{"formula": "orthorhombic Li2MnGeO4", "sg": "Pmn2_1, No. 31", "case": "neutral V(O)", "xc": "r2SCAN+U", "vacancy-induced Δμ_tot [Bohr magnetons]": 0.00}
{"formula": "hexagonal Cr47C48P", "sg": "P-62m, No. 189", "xc": "DFT (PBEsol)", "cell volume per atom [Å3/atom]": 8.1}
{"formula": "glaserite-type Rb3NaRu2O8(01-12) surface", "xc": "r2SCAN meta-GGA", "surface energy [J/m2]": 0.31}
{"formula": "rhombohedral Cs4CaI6(02-21) surface", "sg": "R-3c, No. 167", "xc": "r2SCAN+rVV10", "surface energy [J/m2]": 0.24}
{"formula": "Mn5Si3-type Y5Si3(0001) surface", "xc": "r2SCAN meta-GGA", "remark": "on (0001), C next to Y, H to Si and Y", "Ea(CH4* dissociation, r2SCAN) [eV]": 0.91, "r2SCAN activation energy for CH4 dissociation from the gas phase [eV]": 0.621, "DFT-r2SCAN transition-state energy for bond cleavage in CH4 [eV]": 0.62}
{"formula": "Ba2Cu2O3", "sg": "C2/m", "xc": "derived from HSE06, and from the study of self-trapping (r2SCAN, with the carrier's self-interaction removed), with any spin-orbit correction", "calculated separation of the self-trapped hole level from the CBM (any SOC correction included in the gap) [eV]": 2.68}
{"formula": "orthorhombic Al7Ta16AsO48", "sg": "Fmmm, No. 69", "xc": "r2SCAN meta-GGA", "calculated energy band gap [eV]": 0.24}
{"formula": "beta-NaFeO2-type MgSnN2", "xc": "r2SCAN meta-GGA", "magnetic moment [μ_B/atom]": 0.00}